Simulation summary

## dolomite-type B2O6SnSr, Cu_{i} center
the study of a defect (r2SCAN, against HSE06's band edges) results
defect's formation energy in mid-gap, under the growth that favours it: 2.26 eV
interstitial's formation energy in mid-gap, from its element: 2.26 eV